Calculated properties

When RbGeCl3 in P21/m is calculated with PBE, the net spin moment is 0.00 μB per atom.
When the Li-Co-Al compound LiCoAl₂ in P4/mmm is calculated with PBE, the net spin moment is 0.00 μB per atom.
When Li₄AlTaN₄ (lithium aluminum tantalum nitride) in P2/m is calculated with HSE06, the net spin moment is 0.00 μB per atom.
We ran PBE on yttrium oxyhydroxide (YO(OH)) in Pmn2₁ and found that its net spin moment is 0.00 μB per atom.